{"formula": "4H-SiC", "case": "Mo in an interstitial position (Mo_{i}), 4H crystal, uncharged defect", "xc": "GGA-PBEsol", "remark": "from a small supercell, whose images affect the defect strongly; the force constants are rough", "radial force constant k_r between Mo and each of its 3 nearest C neighbours [eV/Å²]": 13.8, "radial force constant k_r between Mo and each of its 3 nearest Si neighbours [eV/Å²]": 17.3, "bond-stretching force constant k between Mo and its 4th through 6th closest C atoms [eV/Å²]": 6.3, "bond-stretching force constant k between Mo and its 4th through 6th closest Si atoms [eV/Å²]": 4.3}